DFT results

At the transition-state theory on rev-vdW-DF2//r²SCAN+rVV10 level, HfCl4 adsorbed on a full inhibitor layer of butyltrihydroxysilane (bound by Si(nBu)(OH)3 + H* → SiC4H11O2* + H2O; 2.8 per nm²) on amorphous SiO2 surface bearing 4.1 OH groups per nm² (1.45 nm² cell) (remark: not checked against measurements; one patch of a glass that a learned potential made; the slab has a lower form; with estimated vibrations) shows an Arrhenius activation energy of molecular desorption at 250 °C of 1.35 eV, a log10(k_des/s⁻¹) for molecular desorption at 150 °C of 1.3, a log10(k_des/s⁻¹) for molecular desorption at 250 °C of 4.4 and a log10(k_des/s⁻¹) for molecular desorption at 350 °C of 6.5.
According to DFT-r2SCAN, an In atom (bonded to 5 O; to 6 O without the defect; 3.16 Å from the defect) at interstitial H (charge +1; as a hydroxyl; nearest metals Ga at 2.4 Å, Zn at 2.5 Å, In at 2.9 Å, Zn at 2.9 Å and Zn at 3.0 Å) in amorphous InGaZnO4 of low density (5.24 g/cm³) (remark: not checked against measurements; a learned potential made the glass; includes a lasting rearrangement of the glass; without the cell's charged background, about 0.2 eV higher per unit of positive charge; with the core hole its sign may differ) has an In 1s binding energy shift without final-state effects, relative to the In average in the defect-free film of 0.12 eV and a change in the atom's initial-state In 1s binding energy on introducing the defect of -0.02 eV.